First-principles data

With PBE, we obtain for the (100) surface of CaGa (Cmcm) (7.9 Å film) a density of states within about 0.2 eV of the Fermi energy of 0.586 states/eV per atom. Calculations on the (0001) surface of t-Te (15.9 Å film) with PBEsol yield a surface energy per unit area of 0.5 J/m^2. With PBE, we obtain for the (010) surface of W3GeSi5 (Imm2) (9.8 Å film) an avg. NN distance r_NN of 2.583 Å, a film thickness t from the outermost nuclear positions of 8.193 Å and a minimum distance between any two atoms of 2.537 Å. Calculations on a neutral Si vacancy in EuGe2-type CaSi2 (P-3m1) (27-atom cell, Ca-rich) with AM05 (remark: doubtful: it includes the strain energy of another functional's geometry) yield a defect formation enthalpy ΔH_f of 0.5 eV. With PBEsol, we obtain for the (110) surface of SrCaOsH₆ (F4̄3m) (10.4 Å film) a calculated band gap of 2.1 eV. With PBEsol, we obtain for the (001) surface of Ge2Si (C2/c) (6.5 Å film, hydrogen-capped) a calculated minimum direct band gap of 1.098 eV. Calculations on Ru₂B₃ (P6₃/mmc) with PBE+D2 yield a density of states within about 0.4 eV of the Fermi energy of 0.217 states/eV per atom. With PBEsol, we obtain for a thin film exposing the (0001) face of Sb (about 7 Å thick, with As for the outermost Sb) a density of states within about 0.2 eV of the Fermi energy of 0.183 states/eV per atom.